SrRhPdBi2 (P21/m, No. 11) was studied in r2SCAN+rVV10, where its Rh 4d orbital occupancy per atom equals 8.6, its normalized first moment of the occupied Rh 4d projected density of states about EF equals -2.26 eV, its Pd 4d orbital occupancy per atom equals 9.5, its normalized first moment of the occupied Pd 4d projected density of states about EF equals -2.98 eV, its Bi 6s orbital occupancy per atom equals 1.7 and its normalized first moment of the occupied Bi 6s projected density of states about EF equals -11.38 eV.
MnCr2VO8 (Cmmm, No. 65) was studied in r2SCAN+U, where its O 2p orbital occupancy per atom equals 4.9 and its normalized first moment of the occupied O 2p projected density of states about EF equals -3.96 eV.
Within r2SCAN, Cs2V2O6·H2O (Pbcm, No. 57) is found to have a Cs 5p orbital occupancy per atom of 6.0, a barycentre of the filled part of the Cs 5p band referenced to the valence band edge Ev of -5.64 eV, a V 3d orbital occupancy per atom of 3.0, a barycentre of the filled part of the V 3d band referenced to the valence band edge Ev of -2.65 eV, an O 2p orbital occupancy per atom of 4.8 and a barycentre of the filled part of the O 2p band referenced to the valence band edge Ev of -1.76 eV.
Within r2SCAN, BaGeO2S (Cmcm, No. 63) is found to have a Ba 5p orbital occupancy per atom of 5.9, a barycentre of the filled part of the Ba 5p band referenced to the valence band edge Ev of -11.39 eV, a Ge 4s orbital occupancy per atom of 0.7, a barycentre of the filled part of the Ge 4s band referenced to the valence band edge Ev of -7.91 eV, a Ge 4p orbital occupancy per atom of 1.1 and a barycentre of the filled part of the Ge 4p band referenced to the valence band edge Ev of -4.30 eV.
Within r2SCAN, Ta2Ru3Pd3 (Pmmm, No. 47) is found to have a Ta 5d orbital occupancy per atom of 3.7, a normalized first moment of the occupied Ta 5d projected density of states about EF of -3.15 eV, a Ru 4d orbital occupancy per atom of 7.3, a normalized first moment of the occupied Ru 4d projected density of states about EF of -2.56 eV, a Pd 4d orbital occupancy per atom of 9.1 and a normalized first moment of the occupied Pd 4d projected density of states about EF of -3.90 eV.
Fe2V2O7 (C2/m, No. 12) was studied in r2SCAN+U, where its Fe 3d orbital occupancy per atom equals 6.1, its barycentre of the filled part of the Fe 3d band referenced to the valence band edge Ev equals -3.66 eV, its V 3d orbital occupancy per atom equals 2.9, its barycentre of the filled part of the V 3d band referenced to the valence band edge Ev equals -5.31 eV, its O 2p orbital occupancy per atom equals 4.9 and its barycentre of the filled part of the O 2p band referenced to the valence band edge Ev equals -4.43 eV.
BaAu2In2 (C2/m, No. 12) was studied in r2SCAN, where its In 5p orbital occupancy per atom equals 2.4 and its normalized first moment of the occupied In 5p projected density of states about EF equals -2.71 eV.
Within r2SCAN+rVV10, Cs2Mg2Te3 (C2/m, No. 12) is found to have a Cs 5p orbital occupancy per atom of 6.0, a barycentre of the filled part of the Cs 5p band referenced to the valence band edge Ev of -8.70 eV, a Te 5s orbital occupancy per atom of 1.8, a barycentre of the filled part of the Te 5s band referenced to the valence band edge Ev of -10.33 eV, a Te 5p orbital occupancy per atom of 5.3 and a barycentre of the filled part of the Te 5p band referenced to the valence band edge Ev of -1.69 eV.
Within r2SCAN, HfTiZnAl (P4mm, No. 99) is found to have a Hf 5d orbital occupancy per atom of 3.4, a normalized first moment of the occupied Hf 5d projected density of states about EF of -1.97 eV, a Ti 3d orbital occupancy per atom of 3.0, a normalized first moment of the occupied Ti 3d projected density of states about EF of -1.59 eV, a Zn 3d orbital occupancy per atom of 9.9 and a normalized first moment of the occupied Zn 3d projected density of states about EF of -7.31 eV.
Within r2SCAN+rVV10, C20H20S2 (P-1, No. 2) is found to have a C 2p orbital occupancy per atom of 3.1, a H 1s orbital occupancy per atom of 0.7, a barycentre of the filled part of the H 1s band referenced to the valence band edge Ev of -5.66 eV, a S 3p orbital occupancy per atom of 3.9 and a barycentre of the filled part of the S 3p band referenced to the valence band edge Ev of -4.03 eV.
RuPt (Pmmn, No. 59) was studied in r2SCAN, where its Ru 4d orbital occupancy per atom equals 7.1, its normalized first moment of the occupied Ru 4d projected density of states about EF equals -3.07 eV, its Pt 5d orbital occupancy per atom equals 8.8 and its normalized first moment of the occupied Pt 5d projected density of states about EF equals -3.94 eV.
Within r2SCAN, BaNi2Si2 (P4/nmm, No. 129) is found to have a Ba 5p orbital occupancy per atom of 6.0, a normalized first moment of the occupied Ba 5p projected density of states about EF of -13.42 eV, a Ni 3d orbital occupancy per atom of 8.9, a normalized first moment of the occupied Ni 3d projected density of states about EF of -2.22 eV, a Si 3p orbital occupancy per atom of 3.2 and a normalized first moment of the occupied Si 3p projected density of states about EF of -3.20 eV.
Within r2SCAN, TiW5 (Cmmm, No. 65) is found to have a Ti 3d orbital occupancy per atom of 2.9, a normalized first moment of the occupied Ti 3d projected density of states about EF of -1.56 eV, a W 5d orbital occupancy per atom of 5.0 and a normalized first moment of the occupied W 5d projected density of states about EF of -2.59 eV.
Within r2SCAN, EuNi9Si2 (I41/amd, No. 141) is found to have a Eu 5d orbital occupancy per atom of 2.2, a normalized first moment of the occupied Eu 5d projected density of states about EF of -3.04 eV, a Eu 4f orbital occupancy per atom of 6.7, a normalized first moment of the occupied Eu 4f projected density of states about EF of -0.40 eV, a Ni 3d orbital occupancy per atom of 8.9 and a normalized first moment of the occupied Ni 3d projected density of states about EF of -1.97 eV.
Within r2SCAN, HfNb2Mo3 (P4/mmm) is found to have a Hf 5d orbital occupancy per atom of 3.0, a normalized first moment of the occupied Hf 5d projected density of states about EF of -1.71 eV, a Nb 4d orbital occupancy per atom of 4.2, a normalized first moment of the occupied Nb 4d projected density of states about EF of -2.03 eV, a Mo 4d orbital occupancy per atom of 5.3 and a normalized first moment of the occupied Mo 4d projected density of states about EF of -1.81 eV.
Y2Rh5SiB2 (P4/mbm, No. 127) was studied in r2SCAN, where its B 2p orbital occupancy per atom equals 2.4 and its normalized first moment of the occupied B 2p projected density of states about EF equals -4.25 eV.
C14H8N2S2 (P21/c, No. 14) was studied in r2SCAN+rVV10, where its C 2p orbital occupancy per atom equals 2.8, its barycentre of the filled part of the C 2p band referenced to the valence band edge Ev equals -5.07 eV, its H 1s orbital occupancy per atom equals 0.7, its barycentre of the filled part of the H 1s band referenced to the valence band edge Ev equals -6.01 eV, its N 2p orbital occupancy per atom equals 3.5 and its barycentre of the filled part of the N 2p band referenced to the valence band edge Ev equals -3.93 eV.
Within r2SCAN, Ca4Pd4Ga3 (C2/c) is found to have a Pd 4d orbital occupancy per atom of 9.5, a normalized first moment of the occupied Pd 4d projected density of states about EF of -3.21 eV, a Ga 4s orbital occupancy per atom of 1.4, a normalized first moment of the occupied Ga 4s projected density of states about EF of -6.43 eV, a Ga 4p orbital occupancy per atom of 2.7 and a normalized first moment of the occupied Ga 4p projected density of states about EF of -2.27 eV.
Er4OsBr4 (C2/c, No. 15) was studied in r2SCAN+rVV10, where its Er 5d orbital occupancy per atom equals 1.9, its barycentre of the filled part of the Er 5d band referenced to the valence band edge Ev equals -2.76 eV, its Os 5d orbital occupancy per atom equals 6.9, its barycentre of the filled part of the Os 5d band referenced to the valence band edge Ev equals -2.47 eV, its Br 4p orbital occupancy per atom equals 5.3 and its barycentre of the filled part of the Br 4p band referenced to the valence band edge Ev equals -5.70 eV.
Within r2SCAN+U+rVV10, FeH2Br5 (P21/m, No. 11) is found to have a Fe 3d orbital occupancy per atom of 6.0, a barycentre of the filled part of the Fe 3d band referenced to the valence band edge Ev of -5.70 eV, a H 1s orbital occupancy per atom of 0.5, a barycentre of the filled part of the H 1s band referenced to the valence band edge Ev of -4.52 eV, a Br 4p orbital occupancy per atom of 5.4 and a barycentre of the filled part of the Br 4p band referenced to the valence band edge Ev of -1.64 eV.
Within r2SCAN, Y2NiZn (Amm2, No. 38) is found to have an Y 4d orbital occupancy per atom of 2.3, a normalized first moment of the occupied Y 4d projected density of states about EF of -1.71 eV, a Ni 3d orbital occupancy per atom of 8.9, a normalized first moment of the occupied Ni 3d projected density of states about EF of -1.82 eV, a Zn 3d orbital occupancy per atom of 9.9 and a normalized first moment of the occupied Zn 3d projected density of states about EF of -7.44 eV.
Within r2SCAN, UNpMnFe (F-43m, No. 216) is found to have a Np 5f orbital occupancy per atom of 4.2, a normalized first moment of the occupied Np 5f projected density of states about EF of -1.22 eV, a Mn 3d orbital occupancy per atom of 5.6, a normalized first moment of the occupied Mn 3d projected density of states about EF of -2.70 eV, a Fe 3d orbital occupancy per atom of 6.6 and a normalized first moment of the occupied Fe 3d projected density of states about EF of -2.74 eV.
Within r2SCAN, thallium(I) selenate (P212121, No. 19) is found to have a Tl 6s orbital occupancy per atom of 1.9, a barycentre of the filled part of the Tl 6s band referenced to the valence band edge Ev of -2.29 eV, a Tl 6p orbital occupancy per atom of 0.5, a barycentre of the filled part of the Tl 6p band referenced to the valence band edge Ev of -2.89 eV, a Se 4p orbital occupancy per atom of 1.4 and a barycentre of the filled part of the Se 4p band referenced to the valence band edge Ev of -5.42 eV.
Within r2SCAN+rVV10, CsSb4Cl13 (I-4, No. 82) is found to have a Cs 5p orbital occupancy per atom of 6.0, a barycentre of the filled part of the Cs 5p band referenced to the valence band edge Ev of -6.17 eV, a Sb 5s orbital occupancy per atom of 1.9, a barycentre of the filled part of the Sb 5s band referenced to the valence band edge Ev of -6.80 eV, a Sb 5p orbital occupancy per atom of 2.0 and a Cl 3p orbital occupancy per atom of 5.4.